Formula	Symmetry	System	Theory	Average volume per atom [Å³ per atom]
YRh2Si2 (yttrium rhodium silicide)	P4/nmm, no. 129	no spin	r2SCAN	16.4
V3MnFe2 intermetallic	P4/mmm, no. 123	-	r2SCAN	13.1